HSE06 run on α-Al2O3, Mg-Zr pair (Mg_Al–Zr_Al), charge -1, spin 1/2, about C1 symmetry, nucleus: Al with 6 O at 1.80 to 2.00 Å, 3.27 Å from the atom with the most spin finished: quadrupole coupling eQVzz/h of ²⁷Al = -4.42 MHz, field-gradient asymmetry η = 0.69, net spin on the atom (in its Voronoi cell) = 0.006 electrons, net s spin on the atom (in its PAW sphere) = 0.002 electrons, net p spin on the atom (in its PAW sphere) = 0.001 electrons, net d spin on the atom (in its PAW sphere) = 0.002 electrons
r2SCAN+rVV10 run on clean Ag(111) surface after uptake of 10.4 Br atoms/nm², cell area 0.86 nm² (remark: a rebuilt layer, which a real surface needn't reach) finished: mean Bader charge (added Br bonded to 4 Ag, with at least one of those over 0.6 Å above it) = -0.42 e, mean Br-Ag bond length (added Br bonded to 4 Ag, with at least one of those over 0.6 Å above it) = 2.791 Å
optB86b-vdW run on HfSe2(1L)/Al2Se3(1L) stack (polar Al2Se3, α-In2Se3 prototype), 1×1-on-1×1 heterostructure, misfit strain in the polar layer, its tetrahedral side in contact, its dipole directed toward HfSe2 (remark: not checked against measurements; rough, as the gap is nearly or fully closed) finished: electrostatic potential step (vacuum above minus below) = 1.361 V
HSE06 run on Si3N4 on polar Al0.25Ga0.75N surfaces, N atom (bonded to 2 Si at 1.68 to 1.71 Å and 1 Ga at 1.91 Å; 2.7 Å from the defect's centre; 1.1 Å into the amorphous Si3N4 from the interface at the metal face (0001) of Al0.25Ga0.75N) at an N dangling bond (backed by two Si and one Al) (charge -1; 1.1 Å into the amorphous Si3N4 from the interface at the metal face (0001) of Al0.25Ga0.75N) in a stack (remark: one small model of the interface) finished: intrinsic-atomic-orbital (IAO) charge of N (ground state) = -1.06 e
rev-vdW-DF2 run on CH3 adsorbed on Si-terminated CoSi2(111) precovered with 1.3 iPr-amd per nm², 1.49 nm² cell, iPr-amd: N,N'-diisopropylacetamidinate finished: shortest bond from adsorbate C to surface Si = 1.92 Å, C-H bond length within the adsorbate = 1.10 Å
r²SCAN run on a-InGaZnO (In:Ga:Zn = 2:3:1), O atom (bonded to 1 In and 2 Ga; 2.71 Å from the defect) at an O vacancy holding one H (charge +1; as H on metal; the missing O was bonded to 2 Ga and 1 Zn; nearest metals Ga at 1.7 Å, Ga at 1.7 Å, Zn at 2.6 Å, Ga at 3.5 Å and Zn at 3.5 Å) (remark: not checked against measurements; a learned potential made the glass; includes a lasting rearrangement of the glass; without the cell's charged background, about 0.2 eV higher per unit of positive charge; with the core hole its sign may differ) finished: initial-state O 1s binding-energy shift (relative to its element's mean in the defect-free film) = 0.29 eV, initial-state O 1s binding-energy shift (relative to the same atom without the defect) = -0.23 eV
HSE06 + one-dimensional multiphonon theory run on wurtzite ZnO (P63mc), Ag on Zn's site next to a vacancy of Zn, net spin 1 μB at charge -2 and 0 μB at charge -3 (remark: the pair isn't bound at some charges; from an extrapolated curve; other routes probably dominate; depends on where the coupling is taken; such values missed their lab check badly, and real capture can be far faster) finished: direct multiphonon capture cross-section at 300 K (hole capture at charge -3) = 1.7e-20 cm², direct multiphonon capture cross-section at 150 K (hole capture at charge -3) = 3.8e-21 cm², direct multiphonon capture cross-section at 450 K (hole capture at charge -3) = 1.1e-19 cm², direct multiphonon capture coefficient at 300 K (hole capture at charge -3) = 1.5e-13 cm³/s, activation energy of the capture cross-section near 300 K (hole capture at charge -3) = 0.10 eV
r2SCAN with semicore states run on a-InGaZnO (In:Ga:Zn = 10:1:1), O atom (bonded to 2 In and 2 Zn at 2.02 to 2.26 Å), melt-quench model no. 6, without defects (remark: such values missed their lab check; a learned potential made the glass; the sign means little, as η is near 1) finished: quadrupole coupling C_Q of ¹⁷O = -2.06 MHz
optB88-vdW//rev-vdW-DF2 run on RuO4 on Ru/Si-terminated RuSi(110) (CsCl type) with 12.3 O/nm² precoverage, A = 0.97 nm² (remark: the same calculation in rev-vdW-DF2 missed its lab check on clean surfaces; the surface itself rearranges; the layer rearranges into a higher form than its reference, and a lower one may exist; an adsorbed state may be short-lived; the layer has a lower arrangement that the search missed; the search may have missed a lower arrangement of the layer; may include a further rebuilding of the surface) finished: adsorption energy (negative if bound) = -4.64 eV, change in adsorption energy from the clean surface (positive if weaker) = 0.62 eV
ωB97M-V/SMD//B3LYP-D4 run on aqueous cleavage of the Ge-S bond of Ge(OH)3-SGeH3 (a cluster model of sulfur-passivated germanium) by HF, 3 extra explicit H2O, [etchant] = 1 M, associative pathway (remark: this method missed its lab check) finished: Gibbs energy of the reactant complex relative to the separated reactants (25 °C) = 20.4 kJ/mol, Gibbs energy of the first transition state relative to the separated reactants (Ge-F forms and H transfer, 25 °C) = 46.2 kJ/mol, Gibbs energy of the first intermediate relative to the separated reactants (adduct, 25 °C) = 29.3 kJ/mol, Gibbs energy of the second transition state relative to the separated reactants (H transfer, 25 °C) = 70.2 kJ/mol, Gibbs energy of the second intermediate relative to the separated reactants (adduct, 25 °C) = 54.5 kJ/mol
PBEsol on r2SCAN geometries run on Ti (P63/mmc), Ni replacing Ti at the peak of the γ-surface path for a 1/3[-12-10] displacement on (10-10) (remark: not checked against measurements) finished: segregation energy (on the site nearest the fault plane, negative if bound) = 0.081 eV, segregation energy (on the lowest site near the fault, negative if bound) = -0.401 eV
RPBE on rescaled PBEsol geometries run on Ru (P63/mmc), tungsten as a solute on the (0001) face, tungsten replacing a surface-layer ruthenium atom at the foot of a close-packed B step with a triangular microfacet, one solute per 8.1 Å of step, on unreconstructed vicinal (01-19) with terraces of mean width 10.5 Å separated by alternating A and B steps finished: magnetic moment of W = 0.0 μB